Compound & Space group & System & Functional & E_vac − EF [eV] \\
\hline
Cr3Ir7 & C2/m & (111) surface & r²SCAN & 4.42 \\
Co2ZnSi & Fm-3m & (210) surface, no spin & PBEsol & 4.47 \\
Mn2Ni & Pnma & (001) surface & r²SCAN & 3.56 \\
La2Pd2Ge & C2/c & (11-3) surface & r²SCAN & 3.11 \\
Dy3 S2 Si1 (001) & Immm, No. 71 & - & r²SCAN & 2.39 \\
Mo1 Ti1 Zr1 (211) & Imma, No. 74 & - & r²SCAN & 3.64 \\
B3 Mo1 (01-12) & R-3m, No. 166 & - & PBEsol & 5.40 \\
Cd2 O1 Zr4 (31-1) & C2/m, No. 12 & - & r²SCAN & 3.77 \\